Formula	Symmetry	System	Method	Cell volume per atom [Å3/atom]
As5CdCuSi3	C2221, No. 20	-	r²SCAN+rVV10	22
In2NbRuSn3	Fmm2, No. 42	-	r2SCAN	22
CoCsH3K	C2/m, No. 12	-	r2SCAN	29
AlMn3Ti2	Cmcm, No. 63	-	r2SCAN	15
CuMnP2Zn	Cm, No. 8	-	r²SCAN+rVV10	16
Ba2MnAlN3	P1	-	r2SCAN	21
BGa2Mo	P-1, No. 2	-	r2SCAN	15
Mg3RuO5	Pmma	-	r2SCAN	11
Ga2O14Zn11	P2/m, No. 10	spin-paired calculation	r²SCAN+U	12
MgOs2O6	P42/mnm	-	r2SCAN	11
Ge2NiTi2	P63/mmc, No. 194	-	r2SCAN	15
Al2RuO6	Pbcn	-	r2SCAN	9
Sb4Sr5V	P1, No. 1	-	r2SCAN	34
F4Fe2O	Pmma, No. 51	-	r²SCAN+U	12
CoCuFeN4NiSr2	P-1, No. 2	-	r2SCAN	16
Ag2LiO4V	P42/mcm, No. 132	-	r2SCAN	13
NNb4P3	R3m, No. 160	-	r²SCAN+rVV10	15
FO9Se2YZr5	Pmm2, No. 25	-	r2SCAN	14
NbO8Ta2	C2/m, No. 12	-	r²SCANh	13
O4RuW	Cmm2, No. 35	-	r²SCAN+rVV10	11
Ba4Ni5O20Ti4	P3m1, No. 156	-	r²SCAN+U	12
BaMnTaO5	P4/mmm	-	r²SCAN+U	16
Rh2S6SiZn	P21, No. 4	-	r²SCAN+rVV10	18
Cl6Fr2InK	Fm-3m, No. 225	-	HSEsol	33